Compound & Space group & Functional & Remark & Result \\
\hline
MgTiPtIr & F-43m & DFT-HSE06 & - & formation energy from the elements -0.9 eV/atom \\
SrAuSn$_{3}$ & I4mm & DFT-PBEsol & doubtful & ω$_{p}$ ∥ c 2.263 eV \\